DFT results

PBEsol ΔSCF on r2SCAN geometries run on 4H-CSi [#186], O–P complex (O_C–P_Si), 4H polytype, charge +1, on the Si site with 4 C at 1.88 to 1.89 Å and the C site with 4 Si at 1.88 to 1.90 Å, atom: P with 3 C at 1.84 to 1.85 Å, part of the defect (remark: such values missed their lab check, which had only other elements) finished: P 2p core-level binding energy shift relative to substitutional P on the Si site in charge state +1 = -1.98 eV
rev-vdW-DF2 run on the reaction H2* → 2 H* on Ir(211) (remark: it probably has a faster way to split; the saddle is mainly another motion than the bond's breaking) finished: hydrogen–hydrogen distance in the transition structure (bond being broken) = 0.77 Å, transition-state imaginary-mode wavenumber with immobile slab atoms, sign dropped = 330 cm⁻¹, q_Bader(ads) at the TS = 0.02 e, E_ZPE(TS) − E_ZPE(IS) = 0.01 eV
transition-state theory on HSE06-D3(BJ)//r2SCAN+rVV10 with a ωB97M-V cluster correction run on α-quartz SiO₂(0001) slab terminated with 9.7 fluorine atoms per nm², etch step (*O)2SiF2 + HF(g) → (*O)SiF3 + *OH (HF breaking the Si-O back bond), simulation box with 1.44 nm² in-plane area (remark: r2SCAN+rVV10 missed its lab check on barriers) finished: log10 of the forward rate per vacant site (s⁻¹) from the gas at a reactant partial pressure of 1 Torr and 25 °C = -14.1, log10 of the forward rate per vacant site (s⁻¹) from the gas at a reactant partial pressure of 1 Torr and 250 °C = -7.0, log10 of the forward rate per vacant site (s⁻¹) from the gas at a reactant partial pressure of 1 Torr and 600 °C = -3.1, log10(k/s⁻¹) for barrier crossing from the adsorbed state at 25 °C = -8.4, log10(k/s⁻¹) for barrier crossing from the adsorbed state at 250 °C = 0.2
r2SCAN+rVV10 run on NMe3 adsorbed on bare Mo(110), coverage 0.89 × 10¹⁴ cm⁻², molecular state finished: slab deformation energy = 0.10 eV, adsorbate preparation energy = 0.06 eV, interaction energy of adsorbate and substrate frozen in their adsorbed geometries = -1.51 eV, nonlocal dispersion contribution to the adsorption energy = -0.45 eV
r2SCAN meta-GGA run on amorphous InGaZnO₄ quenched at 270 K/ps, O atom (bonded to 2 In and 2 Zn at 1.93 to 2.13 Å), pristine structure from quench run 7 (remark: such values missed their lab check; a learned potential made the glass) finished: C_Q(¹⁷O) = 3.22 MHz, asymmetry ηQ of the quadrupole coupling tensor = 0.68
B2GP-PLYP-D3(BJ)//ωB97X-D3(BJ) run on the gas-phase dissociative ionization e⁻ + GaMeBr → GaMe + Br⁺ + 2 e⁻ (remark: not checked against measurements) finished: thermochemical onset at 0 K = 14.06 eV
CCSD(T)//ωB97X-D3(BJ) run on gas-phase dissociative electron attachment e⁻ + SiEtCl → SiCl⁻ + C2H5 (remark: not checked against measurements) finished: thermochemical onset at 0 K = 1.73 eV
ωB97X-D3(BJ) run on reactant complex of the gas-phase reaction Hf(CH3O)(MeCp)2(CH3) + HOSiH2OSiH2OH → Hf(OSiH2OSiH2OH)(CH3O)(MeCp)2 + CH4, singlet; second reactant: a molecular model of a pair of neighbouring silanols; surface modeled: silica finished: H-C internuclear distance for the bond formed in going from reactants to products = 2.99 Å, Mayer bond index of the H-C bond that the reaction creates = 0.00
ωB97M-V//r2SCAN+rVV10 run on (100) HfF₄ surface, ligand transfer F* + Si(CH3)4 → CH3* + SiF(CH3)3, which hands CH3 to a top Hf atom (originally bonded to 6 F), periodic surface cell, 1.52 nm² in area (remark: not checked against measurements) finished: E_ads before reaction (negative = bound) = -0.58 eV, ΔEr from isolated reactants to desorbed products = 0.61 eV, E(adsorbed products) − E(separated reactants) = -0.42 eV, desorption energy (E_des) of the gas-phase product = 1.04 eV
rev-vdW-DF2 run on pristine (001) facet of monoclinic-phase HfO₂, ordered monolayer of the sulfonic acid C18H38O3S (R-SO3H → RSO3* + H*, R = octadecyl, H* on a surface anion), coverage 3.79 molecules nm⁻², 1 per surface cell (remark: this kind of calculation missed its lab check) finished: SAM thickness (uncoated surface's top atom to molecules' top atom, H atoms excluded) = 17.2 Å
DFT (PBEsol) run on hydroxylated α-Al2O3(0001), with 15.3 bridging OH per nm², band of the O-Si stretch of SiH3 bonded to O (mixed with the antisymmetric deformation of SiH3 bonded to O; skeletal bend at Al bonded to six O; one mode per cell) at the reacting site after the step O-H* + SiH3(NSi2H6) → O-SiH3* + disilazane, 1.4 nm² cell (remark: the product may have lower forms) finished: ⟨d⟩ of the stretching bonds = 1.636 Å
scalar-relativistic r2SCAN run on isolated neutral Ti–Tl diatomic system, collision: head-on, energy: CM frame, electronic state: lowest found (remark: not checked against measurements; r2SCAN's free Ti atom has a configuration that isn't the lowest in CCSD(T); lacks spin-orbit coupling, which matters here) finished: turning-point distance for a collision energy of 1 eV = 2.103 Å, turning-point distance for a collision energy of 3 eV = 1.968 Å, turning-point distance for a collision energy of 10 eV = 1.728 Å, turning-point distance for a collision energy of 30 eV = 1.451 Å, turning-point distance for a collision energy of 100 eV = 1.144 Å